Calculated properties

Ni4Ga3Al (Im-3m) by r²SCAN -> net spin moment 0.00 μB per atom